Simulation summary

## Na2Y2UTe6 [C2/m]
HSE06 results
calculated band gap Eg: 1.66 eV

## Ge2 Ir1 Ti6 [P-62m]
r2SCAN results
calculated band gap Eg: 0.00 eV

## RbInSnBr6 [P312]
HSE06 results
calculated band gap Eg: 2.78 eV

## Fr2 Hg1 Po2 [C2/m]
HSE06 results
calculated band gap Eg: 1.50 eV

## Ag3 Au12 Sn1 [P4/mmm]
r2SCAN results
calculated band gap Eg: 0.00 eV

## Cl6 Cs1 La1 Rb2 [R3]
HSE06 results
calculated band gap Eg: 6.54 eV

## Al1 Ba2 Pa1 S6 [Fm-3m]
HSE06 results
calculated band gap Eg: 2.30 eV

## Na2 Pa1 Se3 [C2/m]
r2SCAN+rVV10 results
calculated band gap Eg: 0.88 eV

## Hf4 N4 V1 [I4/m]
HSE06 results
calculated band gap Eg: 0.00 eV

## F1 O2 Sr3 [Cmcm]
HSE06 results
calculated band gap Eg: 0.00 eV

## Ag1 Mo1 O6 P1 [P21/c]
HSE06 results
calculated band gap Eg: 3.36 eV

## Cu3 P2 Y1 [C2/m]
HSE06 results
calculated band gap Eg: 0.00 eV

## CsSrMn2Br8 [P-3]
HSE06 results
calculated band gap Eg: 0.00 eV

## Fe8 Nb1 Y3 [R3m]
r2SCAN results
calculated band gap Eg: 0.00 eV

## F4 Ge2 O1 [Cc]
r2SCAN+rVV10 results
calculated band gap Eg: 4.30 eV

## Ba2 O5 Te2 [Pm]
HSE06 results
calculated band gap Eg: 1.48 eV

## Br5 Cs2 Cu1 Tl1 [Cmc21]
r2SCAN+U+rVV10 results
calculated band gap Eg: 0.25 eV

## H6 Mg1 Rb2 Sr1 [Fm-3m]
HSE06 results
calculated band gap Eg: 3.95 eV

## Cl14 Cs1 Pu1 [C2]
r2SCAN+rVV10 results
calculated band gap Eg: 0.00 eV

## Ba4 In3 [R-3]
r2SCAN results
calculated band gap Eg: 0.00 eV

## Np1 O8 Pb1 Y2 [Cmmm]
HSE06 results
calculated band gap Eg: 2.97 eV

## Br2 I1 Li3 [Imm2]
HSE06 results
calculated band gap Eg: 5.31 eV

## Au2 Ba3 P4 Zn2 [P-3m1]
HSE06 results
calculated band gap Eg: 0.00 eV

## Br1 Cl5 Rb2 Ru1 [I4mm]
HSE06 results
calculated band gap Eg: 1.68 eV

## C1 Hf4 Mg2 N1 [P-3m1]
r2SCAN results
calculated band gap Eg: 0.00 eV

## Al1 Bi2 Br1 Cl4 Te2 [C2/c]
HSE06 results
calculated band gap Eg: 1.55 eV

## KBi(C2O4)2·5H2O [Fdd2]
HSE06 results
calculated band gap Eg: 4.24 eV

## Rb4YPu3O12 [I4/mmm]
HSE06 results
calculated band gap Eg: 2.07 eV

## Be1 S4 Zn3 [I-42m]
GW (G0W0 from r2SCAN) results
calculated band gap Eg: 4.42 eV

## GdICl2 [C2/m]
HSE06 results
calculated band gap Eg: 4.35 eV

## LuGeO3Cl [C2/m]
HSE06 results
calculated band gap Eg: 5.84 eV

## SrCaF4 [R-3m]
HSE06 results
calculated band gap Eg: 9.04 eV